DFT results

compound; space group; method; result
Ni14RuIr; Amm2; DFT-r2SCAN; "magnetisation μ0M 0.74 T; Fermi-level spin polarization -64 %"
K3NaFe2O8; P-3m1, No. 164; r²SCAN+U; "average Bader volume of K 19.0 Å3; average Bader volume of Na 7.8 Å3; average Bader volume of Fe 7.5 Å3; average Bader volume of O 17.0 Å3"